Calculated properties

Calculations on an O atom (bonded to 4 Zn; 2.93 Å from the defect) at an O vacancy holding two H (charge +2; as one H on metal and a hydroxyl; the missing O was bonded to 2 In and 2 Zn; nearest metals Zn at 1.9 Å, In at 2.4 Å, Zn at 2.7 Å, In at 2.7 Å and Zn at 3.1 Å) in amorphous oxide of In and Zn in the atomic ratio 1:2 with r²SCAN (remark: such values missed their lab check; a learned potential made the glass) yield a ¹⁷O C_Q of -3.64 MHz and a quadrupolar asymmetry parameter ηQ of 0.74.
Calculations on an O atom (bonded to 3 In and 1 Zn; to 3 In and 2 Zn without the defect; 3.79 Å from the defect) at interstitial H (charge +1; as a hydroxyl; nearest metals In at 2.5 Å, In at 2.6 Å, Zn at 2.7 Å, In at 2.8 Å and Zn at 2.9 Å) in amorphous oxide of In and Zn in the atomic ratio 2:1 with LAK on r2SCAN geometries (remark: such values missed their lab check; a learned potential made the glass) yield a ¹⁷O C_Q of 1.77 MHz.